Formula & Space group & Case & Functional & Remark & Result \\
\hline
Te$_8$VZr$_3$ & R-3m & bismuth incorporated on the tellurium sublattice (Bi$_\text{Te}$) (next to 1 V and 2 Zr), 1 in 16 & PBEsol+DMFT & - & largest long-lived d-shell local moment in the paramagnetic state 2.156 Bohr magnetons; maximum equal-time d-shell moment 2.612 Bohr magnetons \\
AsSc$_3$Te$_3$ & P2$_1$/m & (010) face, 3.9 Å film & DFT (LDA) & - & calculated minimum direct energy gap 0.866 eV \\
CdCu$_2$GeS$_3$Te & Cm & (010) face, 7.9 Å film & hybrid DFT (HSE06) & - & mean NN distance 2.296 angstrom; slab thickness between the outermost nuclei 7.820 angstrom; minimum distance between any two atoms 2.154 angstrom \\
BiFeO$_4$ & I4$_1$md & - & DFT-PBEsol & - & cell volume per atom 12 Å^3/atom \\
Al$_2$Cu$_3$Ti & P6$_3$/mmc & indium incorporated on the aluminum sublattice (In$_\text{Al}$), 1 in 12 & vdW-DF3-opt1 & - & density of states N(E) averaged over approximately E$_F$ ± 0.4 eV 0.475 states/eV per atom \\
Hf$_3$S$_5$Te & P3m1 & arsenic incorporated on the sulfur sublattice (As$_\text{S}$) (site 3 of 5), 1 in 20 & GAM & doubtful: it includes the strain energy of another functional's geometry & substitution energy 2.5 eV \\
GaBPAs & R3m & neutral P vacancy, under -1.2% of biaxial strain in the (0001) plane (on the ordered crystal's own axes), 28-atom cell & DFT (r2SCAN) & - & total spin moment per cell 1 Bohr magnetons; largest atomic spin magnetic moment 0.127 Bohr magnetons \\
alpha-lithia & - & aluminum incorporated on the lithium sublattice (Al$_\text{Li}$), 1 in 32 & DFT (r2SCAN) & - & substitution energy 5.7 eV \\
CuHfPt$_6$ & P4/mmm & neutral hafnium-site vacancy (V$_\text{Hf}$), 32-atom cell, from the pure elements & PET-OMAD-S (machine-learned potential) & - & formation enthalpy 5.4 eV \\
HfSi$_8$Ti$_2$Zr & Pm & - & DFT (r2SCAN) & - & density of states N(E) averaged over approximately E$_F$ ± 0.4 eV 0.257 states/eV per atom \\
NaIO$_3$ (sodium iodate) & Pnma & (100) face, 12.8 Å film & SCAN+rVV10 & doubtful: it includes the strain energy of another functional's geometry & surface energy γ 0.5 J/m2 \\
AuGeAs2 & I-42d & Ga substituting for Au, 1 in 8 & MACE-MPA-0 (machine-learned potential) & - & substitution energy -0.8 eV \\
MoN$_3$W$_2$ & P-6m2 & - & DFT-PBEsol & - & heat of formation -0.4 eV atom⁻¹ \\
HfAg & - & (001) film, about 13 Å thick, with Ti for the outermost Hf & v2-sregTM & - & total magnetic moment per atom 0.4 μ_B/atom \\
CuO$_3$Y & Pbcm & (010) face, 12.1 Å film & SCAN+rVV10 & - & E$_{vac}$ − E$_{VBM}$ 5.7 eV \\
Cu4ZnCdPb2Te8 & Amm2 & - & PET-OMat-S (machine-learned potential) & - & polycrystalline transverse sound velocity 1.472 km s⁻¹; elastic Debye temperature θ$_D$ 156.9 K \\
AlHfPtRh & I-4m2 & tantalum incorporated on the hafnium sublattice (Ta$_\text{Hf}$), 1 in 8 & hybrid DFT (HSE06) & - & substitution energy 1.4 eV \\
Ba$_6$GaSb$_2$ & P31m & - & DFT (r2SCAN) & - & length of lattice vector a 9.132 angstrom; c-axis length 5.270 angstrom \\
Al$_2$AsP & I-42d & (110) face, 3.9 Å film & hybrid DFT (HSE06) & - & electron affinity (EA) 3.5 eV \\
LiH2N & - & neutral H vacancy in a sheet, 48-atom cell & TM & - & total spin moment per cell 1 Bohr magnetons \\
Al$_4$InP$_3$Sb$_2$ & R3m & - & r²SCAN+SOC & - & CBM effective mass 0.38 m_e \\
AsCuMg & P6$_3$mc & (10-10) face, 10.6 Å film & DFT (r2SCAN) & - & mean NN distance 2.484 angstrom; slab thickness between the outermost nuclei 9.577 angstrom; minimum distance between any two atoms 2.317 angstrom \\
Ga$_4$PtSr$_2$Zn$_3$ & P-4m2 & neutral gallium-site vacancy (V$_\text{Ga}$) (site 1 of 3), 30-atom cell, from the pure elements & DFT-PBEsol & - & formation enthalpy 1.1 eV \\
Al$_4$S$_2$SeTe & Cm & - & DFT (LDA) & - & CBM effective mass 0.40 m_e \\
Al$_5$As$_2$P$_2$Sb & Cm & (010) face, 6.0 Å film & DFT-PBEsol & - & surface energy γ 0.8 J/m2 \\
GeNb$_2$Ni$_2$Si & Pmc2$_1$ & - & hybrid DFT (HSE06) & - & density of states N(E) averaged over approximately E$_F$ ± 0.4 eV 0.421 states/eV per atom \\
As$_2$BaIrNi & I-4m2 & (100) face, 8.0 Å film & r²SCAN+rVV10 & - & electron work function 3.5 eV \\
Co$_5$MoTi$_6$ & Cmmm & (010) face, 12.5 Å film & vdW-DF-C09 & doubtful: it includes the strain energy of another functional's geometry & surface energy γ 2.5 J/m2 \\
Cs$_3$O$_4$Re & Imm2 & - & HSEsol & doubtful & calculated largest spacing between adjacent energy levels near the Fermi level 2.978 eV \\
Al$_7$As$_5$P$_2$ & Imm2 & neutral phosphorus antisite on the arsenic site (P$_\text{As}$) (site 1 of 3), 28-atom cell & hybrid DFT (HSE06) & - & calculated largest spacing between adjacent energy levels near the Fermi level 2.036 eV; calculated HOMO-LUMO energy gap ΔE$_{HL}$ 2.036 eV \\
InSn$_2$Te$_4$ & I-42d & (110) face, 7.4 Å film & WC & - & electron work function 4.7 eV \\
AsMgNi$_6$P$_3$ & Amm2 & - & DFT (r2SCAN) & - & average distance between P and its 6 nearest neighbours 2.302 angstrom \\